Calculated properties

crystal; system; functional; remark; ¹⁷O quadrupole coupling C_Q (eQV_zz/h) [MHz]
amorphous InGaZnO4 of low density (5.53 g/cm³); O atom (bonded to 1 In and 2 Ga at 1.85 to 2.20 Å), defect-free, quenched sample 3; HSE06 on r²SCAN geometries; "such values missed their lab check; a learned potential made the glass"; 5.76